| Formula | Symmetry | Functional | Result |
|---|---|---|---|
| monoclinic In2VCl2F2 | C2/m | r2SCAN+U+rVV10 | average volume of indium atoms by Bader partitioning 27.4 Å3; average volume of vanadium atoms by Bader partitioning 10.7 Å3; average volume of chlorine atoms by Bader partitioning 28.3 Å3; average volume of fluorine atoms by Bader partitioning 13.1 Å3 |
| monoclinic SrPdGa11 | C2/m | r2SCAN | zz component of the Sr electric-field-gradient tensor in its principal axis system 3.91 ×10²¹ V/m²; ηQ(Sr) 0.45; Sr quadrupolar coupling constant CQ (absolute value) 28.8 MHz; maximum strontium nuclear quadrupole resonance (NQR) frequency 4.73 MHz |